Computed values

Crystal; Space group; System; Method; Remark; Result
ordered Hf0.5Zr0.5O2; Pc; silver-for-hafnium substitution, net magnetization 1 μB (q = -2), 0 μB (q = -3); HISS; "the host also self-traps holes; from an extrapolated curve; such barriers missed their lab check, and real ones can be far lower"; ΔEb for hole capture, q = -3 (classical, from potential energy curves along the configuration coordinate) 1.28 eV
3C-carborundum; F-43m; hydrogen interstitial, overall spin moment 1 μB when the defect charge is 0, 0 μB when it is -1, metastable arrangement when it is 0; DD-r²SCAN; "one charge is never the lowest (negative U); such barriers missed their lab check, and real ones can be far lower"; "classical thermal barrier for electron capture from the 1D configuration-coordinate model, starting charge state 0 0.53 eV; non-radiative electron-capture barrier by Marcus theory, starting from charge state 0 0.39 eV; nonradiative hole capture barrier in the Marcus approximation, charge state -1 before capture 0.19 eV"
monoclinic hafnium(IV) oxide; P21/c; tantalum–hydrogen complex (Ta_Hf–H_i), net magnetization 0 μB (q = 0), 1 μB (q = -1); DD-r²SCAN; "from an extrapolated curve; such barriers missed their lab check, and real ones can be far lower"; classical thermal barrier for electron capture from the 1D configuration-coordinate model, starting charge state 0 0.02 eV
hexagonal La2O3; P-3m1; Sn on La's site, net spin 1 μB at charge -2 and 0 μB at charge -3; DD-r²SCAN; "one charge is never the lowest (negative U); the same atoms are lower as another defect; such barriers missed their lab check, and real ones can be far lower"; "classical thermal barrier for electron capture from the 1D configuration-coordinate model, starting charge state -2 0.02 eV; non-radiative electron-capture barrier by Marcus theory, starting from charge state -2 0.02 eV"
antiferrodistortive strontium titanium trioxide; -; osmium-for-titanium substitution, net magnetization 1 μB (q = -1), 0 μB (q = -2); DD-r²SCAN; "the carrier changes its orbital on the way; depends on the cell's size; may include a distortion of the host itself; such barriers missed their lab check, and real ones can be far lower"; "classical thermal barrier for electron capture from the 1D configuration-coordinate model, starting charge state -1 0.00 eV; non-radiative electron-capture barrier by Marcus theory, starting from charge state -1 0.00 eV"
cubic boron nitride; F-43m; chromium-for-boron substitution, net magnetization 4 μB (q = -1), 5 μB (q = -2); HSE06 hybrid DFT; "the carrier changes its orbital on the way; such barriers missed their lab check, and real ones can be far lower"; "classical thermal barrier for electron capture from the 1D configuration-coordinate model, starting charge state -1 0.06 eV; non-radiative electron-capture barrier by Marcus theory, starting from charge state -1 0.06 eV"
monoclinic indium gallium zinc oxide; P2/m; gallium–vacancy complex (Ga_Zn–v_In), ordered cation arrangement, at the In site with 6 O nearest neighbours, mean distance 2.19 Å, net magnetization 1 μB in charge state -1 and 0 μB in charge state -2; HISS; "from an extrapolated curve; such barriers missed their lab check, and real ones can be far lower"; ΔEb for hole capture, q = -2 (classical, from potential energy curves along the configuration coordinate) 0.08 eV
rutile TiO2; P42/mnm; vanadium (V, which isn't a vacancy) on Ti's site, net spin 1 μB at charge 0 and 2 μB at charge -1; r2SCAN meta-GGA; "depends on the cell's size; the host also self-traps holes; such barriers missed their lab check, and real ones can be far lower"; ΔEb for hole capture, q = -1 (classical, from potential energy curves along the configuration coordinate) 0.56 eV